Crystal & System & Theory & Work function [eV] \\
\hline
Pd2GaSb & (100) film, about 7 Å thick (on the ordered crystal's own axes), with As for the outermost Sb & DFT-PBEsol & 4.69 \\